DFT results

Within harmonic transition-state theory on r²SCAN+rVV10//rev-vdW-DF2, the reaction cyclo[CH2CH2CH2CH2CH]* → cyclo[CH2CH2CH2CHCH]* + H* on Ru(0001) (remark: the same calculation in rev-vdW-DF2 missed its lab check on barriers) is found to have a log10 of the forward rate constant in s⁻¹ at 200 °C of 13.0, a log10 of the forward rate constant in s⁻¹ at 300 °C of 13.1, a log10 of the forward rate constant in s⁻¹ at 400 °C of 13.1 and a log10 of the backward rate constant in site⁻¹ s⁻¹ at 300 °C and unit coverages of 6.8.